Task: estimate the DFT (LDA) result for PbZrO3 in Amm2 (remark: doubtful: it includes the strain energy of another functional's geometry).
Answer: total energy with respect to the Pbam structure 11.45 meV per atom